First-principles data

single indium atom on the (100) face of copper
functional: r2SCAN+rVV10
distance to the nearest Cu atom (at its lowest site): 2.66 Å
height above the clean surface's outermost atom (at its lowest site): 1.97 Å
Bader charge (at its lowest site): 0.32 e
magnitude of its Hirshfeld spin moment (at its lowest site): 0.00 μB